First-principles data

near-interfacial oxygen vacancy in the SiO₂/Si(111) system, 4.5 Å deep in the a-SiO₂ layer measured from interface 1, bonded to 2 Si
functional: HISS
remark: one site in one model; one charge is only metastable; the same calculation in HSE06 missed its lab check
transition level above valence band of Si (+2/+1): -0.45 eV
transition level above valence band of Si (+2/0): -1.04 eV
transition level above valence band of Si (+1/0): -1.63 eV

vacant O site near the interface of the Hf₀.₅Zr₀.₅O₂/SiO₂ stack on the (001) face of Si, 4.6 Å into the amorphous Hf0.5Zr0.5O2 from interface 2, the first interface of SiO2 with Hf0.5Zr0.5O2, at a site bonded to 2 Hf + 1 Zr
functional: DFT (r2SCAN)
remark: one site in one model; one charge is only metastable; the glass itself may hold the carrier; a nearby site is lower; a lower state of another sort isn't counted; not converged with the cell's size; the same calculation in HSE06 missed its lab check
transition level above valence band of Si (+1/0): 0.97 eV

near-interface V_Si decorated with H at the Si₄O₅N₂–Si(001) interface, 1.0 Å from interface 1 on the Si side
functional: HISS
remark: one site in one model; the defect moves or rebonds away from this site; the same calculation in HSE06 missed its lab check
transition level above valence band of Si (0/-1): 1.32 eV

Si vacancy near the Al₂O₃/Si(001) interface, site coordinated to 4 Si in the Si layer, 8.6 Å below its upper (001) interface with Al₂O₃ (interface 1)
functional: HISS
remark: one site in one model; a nearby site is lower; a lower state of another sort isn't counted; the same calculation in HSE06 missed its lab check
transition level above valence band of Si (+1/0): 0.52 eV